Crystal  Case  Theory  Remark  net GPC (Al, 100 °C) [atoms/nm²]  net GPC (Ni, 100 °C) [atoms/nm²]
thermal ALD of NiAl on Al-terminated NiAl(100) from Ni(iPr-dad)2, then Al(CH3CH(CH2)CH3)3  doses: 10 Pa for 2 s then 100 Pa for 10 s, with 5 s purges, iPr-dad: 1,4-diisopropyl-1,4-diazabutadiene  a mean-field microkinetic model on r2SCAN+rVV10//rev-vdW-DF2 (worse than guessing on published processes)  this model missed its lab check; the model has no sink for the precursor's carbon, so any that stays limits growth; no growth of NiAl, with solid C favoured; that may be false, as this functional puts deposition too far uphill; the co-reactant alone keeps depositing its own metal; not yet steady  0.00  0.00